DFT results

C on O's site near the interface of amorphous Al2O3 on bixbyite In2O3(001) (0.4 Å into the amorphous Al2O3 from interface 1) was studied in HSE06 (remark: one site in one model; a metastable level; the defect moves or rebonds away from this site; includes a wider rearrangement of the stack; this method missed its lab check), where its ε(+6/+5) relative to the valence band maximum of bixbyite In2O3 equals 2.14 eV.